First-principles data

NiSi$_2$ (fluorite, C1), Σ11 (113)[1$\bar{1}$0] symmetric tilt GB, Ta on Si site, in the boundary plane on an Si site, 1 solute per 0.72 nm²
functional: r2SCAN
remark: not checked against measurements
segregation energy from its most stable form, off the lattice sites beside an empty Si site, in bulk NiSi2 (negative if bound): -1.58 eV

monoclinic ZrO$_2$:S (P21/c, S on 6.25% of anion sites), fully relaxed Zr$_{32}$O$_{60}$S$_4$ supercell
functional: r2SCAN
remark: not checked against measurements
E − E_Pca2_1: -67.8 meV per formula unit

single Co adatom on one layer of pseudomorphic Ru on Ir(111)
functional: r²SCAN+rVV10
remark: this method missed its lab check on metal adatoms; the added element's arrangement is assumed
E$_b$ of the adatom relative to the free atom (negative = bound): -4.336 eV

Hf$_{0.5}$Zr$_{0.5}$O$_2$ (polar orthorhombic, No. 29) doped with Y and W on 6.25% and 3.12% of the cation sites respectively, fully relaxed Zr$_{15}$Hf$_{14}$Y$_2$WO$_{64}$ supercell, one special quasi-random structure
functional: LDA
remark: not checked against measurements
unit-cell edge length a: 5.207 Å
b-axis lattice parameter: 5.011 Å
unit-cell parameter c: 5.029 Å